- Si(CH₃)(OH)₂–OSiH₃ + OH⁻(aq) (Si–O cleavage, low-k SiCOH cluster model), +1 explicit H2O, [etchant] = 1 M, associative route: ωB97M-V/C-PCM//B3LYP-D4 (remark: this method missed its lab check; with so few waters the separated reactants lie too high, so the etchant seems too reactive) Gibbs energy of the reactant complex relative to the separated reactants (25 °C) -35.0 kJ/mol, Gibbs energy of the first transition state relative to the separated reactants (Si-O forms and H transfer, 25 °C) 11.8 kJ/mol, Gibbs energy of the intermediate relative to the separated reactants (adduct, 25 °C) -13.5 kJ/mol, Gibbs energy of the second transition state relative to the separated reactants (Si-O breaks, 25 °C) -7.4 kJ/mol, Gibbs energy of the product complex relative to the separated reactants (25 °C) -42.2 kJ/mol
- indium zinc oxide (amorphous, 1 In per 5 Zn), H on metal at an O vacancy holding one H (charge -1; with two electrons trapped on metals): LAK on r²SCAN geometries (remark: such values missed their lab check, which had only other elements; a learned potential made the glass; most sites may ionize in a larger cell; some sites include a lasting rearrangement of the glass; most sites are probably less stable than at charge +1) size of the quadrupole coupling C_Q of ²H (mean over 19 sites) 0.057 MHz, size of the quadrupole coupling C_Q of ²H (lowest of 19 sites) 0.032 MHz, size of the quadrupole coupling C_Q of ²H (highest of 19 sites) 0.090 MHz, scatter (1σ) of the size of the quadrupole coupling C_Q of ²H (over 19 sites) 0.018 MHz, size of the quadrupole coupling C_Q of ²H (mean over the 7 sites where it's bonded to 2 Zn) 0.069 MHz, size of the quadrupole coupling C_Q of ²H (mean over the 7 sites where it's bonded to 3 Zn) 0.051 MHz
- Si₅₂N₅₆H₁₆ supercell representing Si-rich amorphous SiN:H with 13 at% H, reaction Si-H + HBr → Si-Br + H2 of one molecule with one Si-H bond, averaged over 3 representative bonds: PBE0-D3(BJ) on r²SCAN+rVV10 geometries (remark: the same calculation in r2SCAN+rVV10 missed its lab check on reaction energies; the glass is a bond-switching model) reaction energy (from the free gas and the empty glass, with the by-product removed to the gas, negative if favourable) -0.61 eV
- PbF₂(s) in Fm-3m, etch reaction PbF2(s) + H2(g) → PbHF(g) + HF(g): r²SCAN+rVV10 overall reaction energy per atom removed 3.83 eV
- reaction Rh(acac)2* → Rh(acac)* + acac* on Al/Rh-terminated RhAl(110), acac: acetylacetonate: harmonic transition-state theory on rev-vdW-DF2 (remark: this method missed its lab check on barriers; the barrier may be too low, as DFT didn't follow the whole path; the barrier may be far too high, as the path may not begin at the reactant's lowest pose) log10 of the forward rate constant in s⁻¹ (200 °C) 4.7, log10 of the forward rate constant in s⁻¹ (300 °C) 6.6, log10 of the forward rate constant in s⁻¹ (400 °C) 8.0, log10 of the backward rate constant in s⁻¹ (300 °C, per site at unit coverages) 1.7
- clean Si(001)-(2×1) surface, band of the twist of SiH2 bonded to Cl and Ge (one mode per cell) at the reacting site after the step SiH3Cl(g) → SiH2Cl* + H* (at the two atoms of one dimer (bare Si and bare Ge)), 2.4 nm² per periodic cell: PBEsol (remark: not checked against measurements; the product may have lower forms) infrared intensity (per cell, field normal to the surface) 0.7 km/mol
- bare monoclinic HfO2(001), surface Hf atom (bonded to 6 O; 0.8 Å below the adsorbate-free surface's top heavy atom) beside intact adsorbed Si2H6, coverage 0.95 per nm²: PBEsol ΔSCF on r²SCAN+rVV10 geometries (remark: its lab check passed, but had no case like this; the surface is metastable, as it has a lower form; at best metastable, as a reacted form is lower; a bond of the surface opens; less sure for a transition metal in a compound) core-level Hf 4f7/2 binding-energy shift (relative to the substrate's own line) 0.10 eV
- O₂ adsorbed on the bare (111) surface of Ge in a (2×2) adatom plus rest-atom reconstruction, coverage 0.60 per nm², reacted: 2 of its O on 1 Ge, inserted into a surface bond, and in the surface 1 Ge-Ge bond opened: HSE06-D3//r²SCAN+rVV10 (remark: the same calculation in r2SCAN+rVV10 missed its lab check; other products may be lower) reactive adsorption energy from the gas (negative if exothermic) -1.88 eV
- gallium zinc oxide (amorphous, 5 Ga per 1 Zn), Ga atom (bonded to 5 O; 3.78 Å from the defect) at an O vacancy (charge 0; the missing O was bonded to 2 Ga and 1 Zn; nearest metals Ga at 1.6 Å, Ga at 1.7 Å, Zn at 2.6 Å, Ga at 3.0 Å and Ga at 3.3 Å): HSE06 on r²SCAN geometries (remark: such values missed their lab check; a learned potential made the glass) quadrupole coupling C_Q of ⁷¹Ga 19.5 MHz
- bilayer of H-MoSTe (Te-Mo-S from the bottom) on H-MoSTe (S-Mo-Te from the bottom) in AbA AbA stacking, stacking order: bottom → top, anions: uppercase: r²SCAN+rVV10 (remark: not checked against measurements) energy relative to AbA BcB stacking 62.14 meV per unit cell, interlayer spacing between the facing atomic planes 4.279 Å
- InGaZnO₄ (amorphous), O atom (bonded to 1 Ga and 2 Zn; to 2 Ga and 2 Zn without the defect; 2.00 Å from the defect) at an O vacancy with one H 2.3 Å away (charge +1; as H on metal; the missing O was bonded to 1 In, 1 Ga and 2 Zn; the metals nearest to the vacant site are Ga at 2.0 Å, Zn at 2.2 Å, Zn at 2.4 Å, In at 3.0 Å and Ga at 3.1 Å): LAK on r²SCAN geometries (remark: such values missed their lab check; a learned potential made the glass) quadrupole coupling C_Q of ¹⁷O 4.87 MHz
- adsorbate-free β-Ga₂O₃(010), Si atom (in C3H9Si; bonded to 3 C, and to O of the surface) of reacted SiMe3Cl (split into C3H9Si (on O) and Cl (on Ga)), coverage 0.73 × 10¹⁴ cm⁻²: HSE06 ΔSCF on r²SCAN+rVV10 geometries (remark: not checked against measurements; the surface is metastable, as it has a lower form; other products may be lower) core-level Si 2p3/2 binding-energy shift (relative to Si bonded to 3 C and Cl in gaseous SiMe3Cl) -0.07 eV
- GaAl3P4 in P-43m, Pt on Ga's site, an ordered alloy: DD-RSH-CAM emission width at 300 K (hole capture at charge -1) 0.30 eV
- Se at the Σ5 (210)/[001] symmetric tilt GB in body-centred cubic Mo, area per solute atom of 0.89 nm²: r2SCAN (remark: only its sign was checked against measurements) Rice-Wang change in the work of separation per solute atom (negative if embrittling) (solute left where the cleavage finds it) -2.61 eV, change in the work of separation per area (solute left where the cleavage finds it) -0.47 J/m²
- one Bi adatom at the triangular-microfaceted B step of the Pt(111) surface: RPBE (remark: the same calculation in r2SCAN+rVV10 missed its lab check on barriers; the program warned about an electronic state) hopping barrier along the step's foot 0.493 eV, barrier for descending the step by a hop, from its upper edge 0.527 eV, Ehrlich-Schwoebel barrier by a hop (descent saddle less terrace saddle) 0.348 eV, barrier for descending the step by exchange, from its upper edge 0.669 eV, Ehrlich-Schwoebel barrier by exchange (descent saddle less terrace saddle) 0.490 eV
- 6-cation-layer CeO₂(111) slab (fluorite, Fm-3m) in vacuum, 1×2 supercell, non-passivated, 2 La_Ce and 1 V_O in each 102 Å² cell, dopants placed in the outermost cation layer: one-shot HSE06 on r²SCAN+rVV10 orbitals and geometries (remark: the same calculation in r2SCAN+rVV10 missed its lab check) segregation energy from the film's middle (negative if favorable) -0.668 eV per La
- PtSSe (S-Pt-Se from the bottom) on SnS₂ bilayer with the SnS₂ layer on AbC and the PtSSe layer on CbA sites, site order bottom to top, uppercase = anion, coherently strained layers: rev-vdW-DF2 (remark: not checked against measurements) electrostatic potential step (vacuum above minus below) 652.2 mV
- amorphous In-Ga-Zn oxide (In:Ga:Zn = 1:3:6), O atom (bonded to 1 Ga and 3 Zn; 2.40 Å from the defect) at two interstitial H from a split H2 (charge 0; as one H on metal and a hydroxyl; the metals nearest to either H are Zn at 1.7 Å, Zn at 1.8 Å, Ga at 2.3 Å, Zn at 2.5 Å and In at 2.7 Å): LAK on r²SCAN geometries (remark: such values missed their lab check; a learned potential made the glass) quadrupole coupling C_Q of ¹⁷O -3.01 MHz
- the gas-phase ligand exchange SiF4 + SiH2Cl2 → SiHF3 + SiHCl2F: transition-state theory with Eckart tunneling on PBE0-D3(BJ)//ωB97X-D3(BJ) (remark: not checked against measurements) log10 of the rate constant in cm³ molecule⁻¹ s⁻¹ (100 °C, high-pressure limit) -37.2, log10 of the rate constant in cm³ molecule⁻¹ s⁻¹ (200 °C, high-pressure limit) -32.3, log10 of the rate constant in cm³ molecule⁻¹ s⁻¹ (300 °C, high-pressure limit) -29.0, log10 of the rate constant in cm³ molecule⁻¹ s⁻¹ (400 °C, high-pressure limit) -26.8
- one gallium atom incorporated on the cobalt sublattice of CoSi₂ at 1.9 Å below the Co/Si-terminated (110) face: RPBE on rescaled rev-vdW-DF2 geometries (remark: the same calculation in rev-vdW-DF2 missed its lab check on pure metals; metastable, as a structure with a displaced host atom lies lower) substitution energy (Ga taken from gaseous GaH3 minus 3/2 H2, Co returned to ferromagnetic solid Co) 1.06 eV, segregation energy (from the like site 3.8 Å deep, negative if this site is favored) -0.10 eV
- monoclinic ZrO2 in P21/c, C on O's site next to Hf on Zr's site, charge +4, at a 3-fold site of O, C1 symmetry, local vibrational mode: the 2nd highest of 3, an asymmetric O-C-O stretch: RPBE at r²SCAN's lattice (remark: its lab check passed, but had no case like this; the structure may be metastable in r2SCAN) harmonic wavenumber 1159 cm-1
- indium gallium oxide (amorphous, 1 In per 5 Ga), O atom (bonded to 3 Ga; 2.34 Å from the defect) at interstitial H (charge -1; as H on metal; nearest metals Ga at 1.6 Å, Ga at 2.1 Å, In at 2.9 Å, Ga at 3.0 Å and Ga at 3.0 Å): HSE06 on r²SCAN geometries (remark: such values missed their lab check; a learned potential made the glass; usually not the lowest form at this charge) quadrupole coupling C_Q of ¹⁷O 5.65 MHz
- anatase TiO₂ in I4₁/amd, No. 141, Co on the Ti site, charge 0, spin 1/2, about C2v symmetry, nucleus: O with 1 Co at 1.92 Å and 2 Ti at 1.92 Å, 1.92 Å from the atom with the most spin: DD-PBE0 on HSE06 geometries (remark: a lower, rearranged state exists) isotropic ¹⁷O hyperfine coupling a 0.45 MHz, axial ¹⁷O hyperfine coupling b (A∥ = a + 2b) 2.28 MHz, net spin on the atom (in its Voronoi cell) -0.017 electrons
- O-substituted TiN(100) (1.4 O per nm² on N sites), initially bare, recoil ejection of O from the surface, individual trajectory of oxygen recoiling perpendicularly outward from 0.14 Å below the slab's highest atom, initial kinetic energy 8.929 eV, 5 O–Ti bonds to the surface, 0 K, 0.71 nm² cell: r²SCAN molecular dynamics rise of the O (at 55.32 fs) 3.55 Å, rise of the O (at 71.9 fs) 4.08 Å